Simulation summary

With harmonic transition-state theory on r²SCAN+rVV10//rev-vdW-DF2, we obtain for bond cleavage in SiH₃CH₃* giving SiH₂CH₃* + H* on Si-terminated C54-TiSi₂(111) after preadsorption of 5.9 I atoms nm⁻² (surface cell area 1.36 nm²) (remark: the same calculation in rev-vdW-DF2 missed its lab check on clean surfaces' barriers; the surface itself rearranges; the layer has a lower arrangement that the search missed; the layer rearranges into a higher form than its reference, and a lower one may exist) a lg(k_rev/s⁻¹) at 300 °C, site-normalised, unit coverages of 6.0.

With harmonic transition-state theory on r²SCAN+rVV10//rev-vdW-DF2, we obtain for the reaction Ti(CH3)2Cp2* → Ti(CH2)(CH3)Cp2* + H* on Si/Ti-terminated Ti5Si3(0001) (remark: the same calculation in rev-vdW-DF2 missed its lab check on barriers; a bond is so stretched that an adsorbate may be little more than its pieces; run without spin, with rev-vdW-DF2's change with spin added; the program warned about an electronic state; an adsorbate's ring lies on the surface, and has nearly left its metal; only an estimate, as no saddle converged) a lg(k_rev/s⁻¹) at 300 °C, site-normalised, unit coverages of -9.1.

Calculations on the reaction SiC(CH3)(NCH3)2* → Me-amd* + Si* on Ni/Si-terminated NiSi(010) (axes b < a < c) (Me-amd: N,N'-dimethylacetamidinate) with harmonic transition-state theory on RPBE//rev-vdW-DF2 yield a lg(k_rev/s⁻¹) at 300 °C, site-normalised, unit coverages of -0.3.

With harmonic transition-state theory on RPBE//rev-vdW-DF2, we obtain for the reaction Si2H6* → SiH3SiH2* + H* on Ru/Si-terminated CsCl-type RuSi(110) precovered with 6.2 CO per nm² (0.97 nm² cell) (remark: the saddle has no imaginary mode on a rigid slab) a lg(k_rev/s⁻¹) at 300 °C, site-normalised, unit coverages of 2.2.